DFT results

Formula	Space group	Theory	Result
Cu5Ge	C2/m, monoclinic	r2SCAN	closest Cu–Cu contact distance 2.51 Å; closest Cu–Ge contact distance 2.52 Å
Ga4Sn2Sr3	C2/m, monoclinic	r2SCAN	closest Ga–Ga contact distance 2.46 Å; closest Ga–Sn contact distance 2.66 Å; closest Sr–Ga contact distance 3.33 Å